First-principles data

| Compound | Symmetry | System | Functional | Remark | Theoretical band gap [eV] | lab value |
|---|---|---|---|---|---|---|
| Na2LiBN2 | I4/mmm | - | HSE06 hybrid DFT | - | 2.01 | - |
| NaReO2F4 | P-421m | - | HSE06 hybrid DFT | - | 5.05 | - |
| sodium beryllium phosphide (NaBeP) | P63/mmc | - | DD-r2SCANH | - | 2.57 | - |
| ReAlGe | P4/nmm | - | r2SCAN meta-GGA | - | 0.37 | - |
| CaNH | R3m | - | HSE06 hybrid DFT | - | 3.07 | - |
| SnGeO3 | R-3 | start: r²SCAN | GW (G0W0@r2SCAN) | - | 3.49 | - |
| titanium copper nitride (Ti2CuN) | P63/mmc | - | r2SCAN meta-GGA | - | 0.00 | - |
| rubidium samarium selenide (RbSmSe2) | R-3m | - | DD-RSH-CAM | 4f levels left out | 3.26 | - |
| CsHICl | P4/mbm | - | an optimally tuned hybrid with spin-orbit coupling | - | 6.01 | - |
| SbBr3 | Pnma | - | HSE06 hybrid DFT | - | 3.84 | - |
| RbHfF5 | P212121 | - | r2SCAN meta-GGA | - | 8.16 | - |
| cubic tin tungstate | - | - | HSE06 hybrid DFT | - | 4.60 | band gap 2.6 eV (β, cubic) |